When tetragonal RbMg2Zn2As3 [P-4m2, tetragonal] is calculated with HSE06, the calculated VBM–CBM gap is 1.53 eV.
We ran r2SCAN on tetragonal Cu2Al3 [I4/mmm, tetragonal] and found that its volume per atom is 13.8 Å³/atom.